Computed values

r2SCAN meta-GGA run on N solute in hcp Co at 700 K finished: free energy change per solute atom on segregation from the bulk to grain boundaries = -0.289 eV, E_seg at the most stable site = -0.461 eV, solute-induced volume change ΔV per solute atom = 7.568 Å3
r2SCAN meta-GGA run on Ag-doped Rh at 800 K finished: free energy change per solute atom on segregation from the bulk to grain boundaries = -0.524 eV, E_seg at the most stable site = -0.821 eV, solute-induced volume change ΔV per solute atom = 3.095 Å3
r2SCAN meta-GGA run on Ir-doped Ta at 550 K finished: free energy change per solute atom on segregation from the bulk to grain boundaries = -0.285 eV, E_seg at the most stable site = -0.149 eV, solute-induced volume change ΔV per solute atom = -5.739 Å3
r2SCAN meta-GGA run on Ba solute in hcp Co at 600 K finished: free energy change per solute atom on segregation from the bulk to grain boundaries = -1.233 eV, E_seg at the most stable site = -1.059 eV, solute-induced volume change ΔV per solute atom = 17.338 Å3
r2SCAN meta-GGA run on W in Ir at 600 K finished: free energy change per solute atom on segregation from the bulk to grain boundaries = -0.195 eV, E_seg at the most stable site = -0.282 eV, solute-induced volume change ΔV per solute atom = 1.332 Å3
r2SCAN meta-GGA run on W-doped Cu at 400 K finished: free energy change per solute atom on segregation from the bulk to grain boundaries = -0.379 eV, E_seg at the most stable site = -0.516 eV, solute-induced volume change ΔV per solute atom = 5.811 Å3
r2SCAN meta-GGA run on Mg-doped Mo at 450 K finished: free energy change per solute atom on segregation from the bulk to grain boundaries = -0.567 eV, E_seg at the most stable site = -0.678 eV, solute-induced volume change ΔV per solute atom = 0.702 Å3
r2SCAN meta-GGA run on Cd-doped Ir at 550 K finished: free energy change per solute atom on segregation from the bulk to grain boundaries = -0.784 eV, E_seg at the most stable site = -1.270 eV, solute-induced volume change ΔV per solute atom = 3.948 Å3
r2SCAN meta-GGA run on Re-doped Pd at 450 K finished: free energy change per solute atom on segregation from the bulk to grain boundaries = -0.464 eV, E_seg at the most stable site = -0.755 eV, solute-induced volume change ΔV per solute atom = -1.710 Å3
r2SCAN meta-GGA run on Mg-doped Cu at 400 K finished: free energy change per solute atom on segregation from the bulk to grain boundaries = -0.484 eV, E_seg at the most stable site = -0.618 eV, solute-induced volume change ΔV per solute atom = 5.379 Å3
r2SCAN meta-GGA run on Si-doped Co at 700 K finished: free energy change per solute atom on segregation from the bulk to grain boundaries = -0.325 eV, E_seg at the most stable site = -0.476 eV, solute-induced volume change ΔV per solute atom = -0.064 Å3
r2SCAN meta-GGA run on Cd-doped Al at 500 K finished: free energy change per solute atom on segregation from the bulk to grain boundaries = -0.370 eV, E_seg at the most stable site = -0.544 eV, solute-induced volume change ΔV per solute atom = 7.152 Å3
r2SCAN meta-GGA run on Rh-doped Co at 700 K finished: free energy change per solute atom on segregation from the bulk to grain boundaries = -0.364 eV, E_seg at the most stable site = -0.681 eV, solute-induced volume change ΔV per solute atom = 4.297 Å3
r2SCAN meta-GGA run on Ba-doped Al at 450 K finished: free energy change per solute atom on segregation from the bulk to grain boundaries = -2.464 eV, E_seg at the most stable site = -3.551 eV, solute-induced volume change ΔV per solute atom = 32.798 Å3
r2SCAN meta-GGA run on Mn-doped Pt at 700 K finished: free energy change per solute atom on segregation from the bulk to grain boundaries = 0.096 eV, E_seg at the most stable site = -0.120 eV, solute-induced volume change ΔV per solute atom = -1.138 Å3
r2SCAN meta-GGA run on Sc-doped Pt at 500 K finished: free energy change per solute atom on segregation from the bulk to grain boundaries = -0.119 eV, E_seg at the most stable site = -0.315 eV, solute-induced volume change ΔV per solute atom = 2.056 Å3